Calculated properties

* monoclinic Sn2TeSeO10 (C2, #5): PBEsol+D3(BJ) (remark: doubtful) hole mass (harmonic mean over directions) 2.707 m_e
* monoclinic Ga2AlAs3 (Cc, #9): LDA hole mass (harmonic mean over directions) 0.134 m_e